r2SCAN+rVV10 run on hydrogenated amorphous silicon, with 10% H (modelled as H12Si108), one Kr atom, at one cell's bottleneck, in a ring of 11 Si atoms, centred 0.69 Å from the nearest atom of the undisturbed glass, closest contact Kr to H 2.38 Å, at the transition state (remark: a learned potential made the glass) finished: Bader charge of Kr = -0.05 e, largest displacement of an atom of the glass = 1.73 Å, strain energy of the glass = 1.90 eV